Simulation summary

r2SCAN+rVV10 predicts that cubic Cl6 Fr2 K1 Tl1 (Fm-3m) has a Bader volume averaged over Fr sites of 45.6 Å^3, a Bader volume averaged over K sites of 18.8 Å^3, a Bader volume averaged over Tl sites of 17.0 Å^3 and a Bader volume averaged over Cl sites of 34.5 Å^3.
r²SCAN predicts that monoclinic F5 Sr1 Tl1 (C2/c) has a Bader volume averaged over Tl sites of 15.5 Å^3, a Bader volume averaged over Sr sites of 17.5 Å^3 and a Bader volume averaged over F sites of 17.8 Å^3.